Simulation summary

VTi2Zr2N5 (R-3m) (+1.6% equibiaxial strain in (0001)) was studied in r2SCAN+rVV10, where its average DOS within approximately ±0.2 eV of the Fermi level equals 0.484 states/eV per atom.